Calculated properties

DFT-PBEsol predicts that monoclinic BaMg$_{3}$Ga$_{2}$ [C2/m] has a Debye temperature (elastic) of 275.9 K.